Computed values

Crystal & Space group & Case & Method & Remark & Result \\
\hline
RbGaGeBr$_6$ & P312 & - & MACE-MPA-0 (machine-learned potential) & - & atomic volume 38 Å3/atom \\
Cs$_3$K$_2$AuSb$_2$ & R-3m & - & r²SCAN & - & lowest optical-branch frequency at the BZ center (negative for an imaginary mode) 35.13 cm^-1; one-third of the trace of the high-frequency dielectric tensor 6.250; mean long-wavelength refractive index 2.500 \\
wurtz-kesterite Ag$_2$ZnSiS$_4$ & - & -3% uniaxial deformation along [001] & HISS & - & atomic volume 21 Å3/atom \\
CsCu$_3$S$_2$ & P-3m1 & - & vdW-DF3-opt2 & - & atomic volume 26 Å3/atom \\
NbAs & I4$_1$md & biaxially strained by +1% in the (110) plane & PBEsol & - & lowest optical-branch frequency at the BZ center (negative for an imaginary mode) 146.2 cm^-1 \\
HgPbS2 & P-4m2 & at 0.5 GPa & rVV10 & - & atomic volume 31 Å3/atom \\
Si$_2$N$_2$O & Cmc2$_1$ & biaxially strained by -4.5% in the (010) plane & PET-OMAD-S (machine-learned potential) & - & strain energy 44.97 meV per atom; direction-averaged in-plane stress σ$_{ip}$ (positive for tension) -13.52 GPa \\
BeCdSeTe & Pmm2 & - & HSE06 & doubtful: it includes the strain energy of another functional's geometry & ΔH$_{mix}$ relative to Be$_2$SeTe (P-4m2) and Cd$_2$SeTe (P-4m2) 73.65 meV per atom \\
BaCa$_2$SeO$_6$ & R-3 & biaxially strained by +1% in the (0001) plane & PBEsol & - & strain energy 1.790 meV per atom; direction-averaged in-plane stress σ$_{ip}$ (positive for tension) 2.289 GPa \\
AlB$_2$N$_3$ & P3m1 & biaxially strained by -1% in the (11-20) plane & GW (G0W0 from r2SCAN) & - & calculated E$_g$^dir 6.196 eV \\
Mg$_3$HgS$_4$ & P-43m & -0.75% uniaxial deformation along [001] & PBEsol & - & atomic volume 23 Å3/atom \\
Mg3Zn3S2Se4 & Cm & - & MACE-MPA-0 (machine-learned potential) & without LO-TO splitting & highest optical phonon frequency at Γ 324 cm^-1 \\